Calculated properties

AlH2(dmap) adsorbed on Al-terminated Ni2Al3(10-11), dmap: 1-dimethylamino-2-propoxide / detailed balance with unit sticking on RPBE//rev-vdW-DF2 (remark: the same calculation in rev-vdW-DF2 missed its lab check on binding energies) / log10 k_des (s⁻¹) at 200 °C 5.1 / log10 k_des (s⁻¹) at 300 °C 7.5 / log10 k_des (s⁻¹) at 400 °C 9.1
Pt₂Si (space group I4/mmm), free-standing 2.96 nm thick (101) film, atomic layers: 27, termination: Pt on Si (both faces), unrelaxed first interlayer spacing: 0.82 Å, temperature: 300 K, current direction: [1-1-1] / PBEsol + non-self-consistent spin-orbit coupling on rescaled r²SCAN geometries (remark: not checked against measurements) / conductance per unit width in the ballistic limit (Fermi energy shifted by -0.2 eV) 17.1 G₀/nm / conductance per unit width in the ballistic limit (Fermi energy shifted by -0.1 eV) 16.8 G₀/nm / conductance per unit width in the ballistic limit (Fermi energy shifted by +0.1 eV) 17.3 G₀/nm / conductance per unit width in the ballistic limit (Fermi energy shifted by +0.2 eV) 17.9 G₀/nm
Zn₄SeS₃ (space group P-43m), Ru substituting for Zn, chemically ordered alloy / r²SCAN with HSE06 band edges (remark: less sure for a partly filled d or f shell; the host's gap may be too narrow) / (2+/+) CTL above the VBM 0.66 eV / (2+/+) CTL below the CBM 2.37 eV / (+/0) CTL above the VBM 1.29 eV / (+/0) CTL below the CBM 1.74 eV / (0/−) CTL above the VBM 2.07 eV / (0/−) CTL below the CBM 0.96 eV
the transition state of the gas-phase abstraction TiCpCl3 + GeH3 → TiCpCl2 + GeH3Cl, doublet path / ωB97X-D3(BJ) / integrated spin density on the atoms of reactant 1 0.29